Calculated properties

Crystal; Space group; System; Functional; Substitution energy [eV]
tantalum diboride (TaB2); P-3m1, #164; Cu substituting for Ta, 1 out of 18; PBEsol; 2.24